Computed values

1. SnZnO2 (tin zinc oxide) (P4mm), 1 GPa: r2SCAN+D3(BJ) density of states within about 0.4 eV of the Fermi energy 0.139 states/eV per atom
2. HfNb3O8 (hafnium niobium oxide) (Immm), 3 GPa: SCAN density of states within about 0.4 eV of the Fermi energy 0.411 states/eV per atom
3. As4SeO (Pc), at 3 GPa: PBEsol+D3(BJ) density of states within about 0.4 eV of the Fermi energy 0.319 states/eV per atom
4. NbMo3Se8 (niobium molybdenum selenide) (Pmm2), +3% uniaxial strain parallel to [001]: PBE+D3(BJ) (remark: doubtful) density of states within about 0.4 eV of the Fermi energy 0.271 states/eV per atom
5. Ta2TiCN2 (Cm): PW91 density of states within about 0.4 eV of the Fermi energy 0.395 states/eV per atom
6. WHf3Se5Te3 (P3m1), lattice fixed to that of WMo3Se5Te3: r²SCAN density of states within about 0.4 eV of the Fermi energy 0.375 states/eV per atom
7. Ir-Cu-Al compound Ir3CuAl12 (Pmm2), 10 GPa: r²SCAN density of states within about 0.4 eV of the Fermi energy 0.216 states/eV per atom
8. Pb2Cd3ZnSe6 (lead cadmium zinc selenide) (P4/mmm), 1 GPa: optB88-vdW density of states within about 0.4 eV of the Fermi energy 0.192 states/eV per atom
9. Ti2CN (Cmmm), sheared by +3% between the [100] and [010] axes: GGA-PBE density of states within about 0.4 eV of the Fermi energy 0.314 states/eV per atom, strain energy E_s 5.870 meV per atom, shearing stress 6.295 GPa
10. Th2ZnN3 (thorium zinc nitride) (Immm): GGA-PBEsol density of states within about 0.4 eV of the Fermi energy 0.220 states/eV per atom
11. W-Cu-Al compound WCuAl4 (Cmme): r2SCAN+SOC density of states within about 0.4 eV of the Fermi energy 0.465 states/eV per atom
12. NiCo2B (nickel cobalt boride) (Pnma), (001) biaxial strain, ε = +1.5%: GGA-PBEsol density of states within about 0.4 eV of the Fermi energy 1.024 states/eV per atom, spin polarization near E_F -52.87 %, largest local magnetic moment (spin contribution) 1.147 Bohr magnetons, strain energy E_s 4.247 meV per atom, average in-plane stress (tensile positive) 5.033 GPa
13. HfTi4S3Se7 (P3m1), (0001) biaxial strain, ε = +1.2%: PBE+D3(BJ) (remark: doubtful) density of states within about 0.4 eV of the Fermi energy 0.270 states/eV per atom
14. Pd-Au-Ag-In compound Pd4Au3Ag2In3 (P-3m1): r²SCAN density of states within about 0.4 eV of the Fermi energy 0.321 states/eV per atom
15. Au2N3I (R-3m): GGA-PBEsol density of states within about 0.4 eV of the Fermi energy 0.412 states/eV per atom
16. ScNi6AsP3 (P-6m2), +1.2% uniaxial strain parallel to [0001]: GGA-PBE density of states within about 0.4 eV of the Fermi energy 0.561 states/eV per atom, strain energy E_s 0.848 meV per atom, stress along the uniaxial loading direction (positive for tension) 2.015 GPa
17. Zn4S5F3 (Imm2): GGA-PBEsol density of states within about 0.4 eV of the Fermi energy 0.217 states/eV per atom
18. Ag-Cu-Al compound Ag2CuAl (Cm), ordered Cm structure with 100% unlike-atom pairs: r²SCAN density of states within about 0.4 eV of the Fermi energy 0.258 states/eV per atom
19. ScB5P6 (Amm2): GFN1-xTB (tight binding) density of states within about 0.4 eV of the Fermi energy 0.623 states/eV per atom
20. La2Ag17 (R-3m): GGA-PBEsol density of states within about 0.4 eV of the Fermi energy 0.467 states/eV per atom, polycrystalline shear modulus in the Voigt-Reuss-Hill approximation 28.12 GPa, VRH Young's modulus 77.13 GPa, C11 143.3 GPa, C12 83.46 GPa, C13 71.69 GPa
21. Nb2Mo2Ge3Si5 (Amm2): optB88-vdW density of states within about 0.4 eV of the Fermi energy 0.318 states/eV per atom
22. CaCdNi4O8 (calcium cadmium nickel oxide) (F-43m): revPBE density of states within about 0.4 eV of the Fermi energy 0.504 states/eV per atom, spin polarization near E_F 79.65 %, largest local magnetic moment (spin contribution) 0.739 Bohr magnetons
23. Hf3NbS8 (hafnium niobium sulfide) (P2/m), +3% uniaxial strain parallel to [010]: GGA-PBE (remark: doubtful) density of states within about 0.4 eV of the Fermi energy 0.268 states/eV per atom
24. PbSiGe2 (Ima2), ordered, space group Ima2: GGA-PBE density of states within about 0.4 eV of the Fermi energy 0.138 states/eV per atom
25. Nb5N6 (niobium nitride) (P6_3/mcm), (11-20) biaxial strain, ε = +3%: DFT-LDA density of states within about 0.4 eV of the Fermi energy 0.299 states/eV per atom, strain energy E_s 33.94 meV per atom, average in-plane stress (tensile positive) 16.47 GPa
26. TaRuO4 (Pmmm): SCAN (remark: doubtful: the average over energy may be far from the value at the Fermi level itself, and can even change the other way) density of states within about 0.4 eV of the Fermi energy 0.508 states/eV per atom
27. Re2MoO9 (rhenium molybdenum oxide) (Cmmm): DFT-LDA (remark: doubtful) density of states within about 0.4 eV of the Fermi energy 0.288 states/eV per atom
28. Y-Cu-Al compound YCu4Al8 (I4/mmm): GGA-PBE density of states within about 0.4 eV of the Fermi energy 0.277 states/eV per atom
29. PdNi3GeSi (Pmma): GGA-PBE density of states within about 0.4 eV of the Fermi energy 0.578 states/eV per atom
30. Sr2HfFeO6 (strontium hafnium iron oxide) (Fm-3m), spin-polarized, FM: GGA-PBE (remark: doubtful) density of states within about 0.4 eV of the Fermi energy 0.297 states/eV per atom, spin polarization near E_F -98.02 %
31. Ti-Mo-Al compound Ti3MoAl8 (Amm2): DFT-LDA density of states within about 0.4 eV of the Fermi energy 0.569 states/eV per atom
32. Ir-Co compound Ir3Co (Cmmm), (001) biaxial strain, ε = +2.25%: GGA-PBEsol density of states within about 0.4 eV of the Fermi energy 1.248 states/eV per atom, largest local magnetic moment (spin contribution) 1.495 Bohr magnetons, strain energy E_s 27.99 meV per atom, average in-plane stress (tensile positive) 14.35 GPa